{"compound": "TiSi3O8", "space_group": "Pmmm", "method": "TASK", "calculated minimum direct band gap [eV]": 1.885}
{"compound": "Ga2Al2PSb2As", "space_group": "C2", "method": "r2SCAN", "remark": "without LO-TO splitting", "highest Γ-point phonon frequency [cm-1]": 403}